Computed values

Compound	System	Functional	Remark	Total electron ionization cross section at 500 eV [Å²]	Total electron ionization cross section at 1000 eV [Å²]
gaseous SeF6	name: selenium hexafluoride	binary-encounter-Bethe (BEB) theory on Hartree-Fock orbitals with an ωB97M-V threshold	not checked against measurements; its ionization threshold is unsure	5.27	3.41